DFT results

crystal; system; theory; Ru-B distance (additional bond between the two reactants) [Å]; Ru-B Mayer bond order (additional bond between the two reactants); total Hirshfeld charge on the first reactant's atoms [e]
intermediate in the addition reaction RuO4 + BH3 → RuH(O)3(BH2O) in the gas phase; singlet, with both the old and the new bonds; ωB97X-V; 2.40; 0.21; 0.13